Simulation summary

* near-interfacial V_O in an amorphous HfO$_{2}$/InGaZn$_{4}$O$_{7}$ bilayer, both layers amorphous, a-HfO$_{2}$ side, 3.7 Å from interface 1, site with 3 Hf nearest neighbors: HSE06 hybrid DFT (remark: one site in one model; shallow levels aren't counted; the defect moves or rebonds away from this site; a lower structure may be missing) stable charge state q for any E$_{F}$ in the a-InGaZn$_{4}$O$_{7}$ gap 2 e